{"compound": "Sr2BN2Br", "space_group": "R-3m, rhombohedral", "system": "-3% biaxial strain in (0001), no Poisson relaxation", "method": "r2SCANh", "calculated smallest direct gap [eV]": 4.414}